Simulation summary

Formula; Case; Functional; Remark; Fermi contact term for ⁶⁹Ga [MHz]; ⁶⁹Ga anisotropic hyperfine parameter b (A∥ = a + 2b) [MHz]
GaN; Rh interstitial defect, charge 0, spin 1/2, about C1 symmetry, nucleus: Ga with 4 N at 1.85 to 1.95 Å, 3.52 Å from the atom with the most spin; r2SCAN on HSE06 geometries; "the isotropic part lacks core polarization; in a test radical the isotropic part was over 25% off the all-electron value"; 52.1; 6.52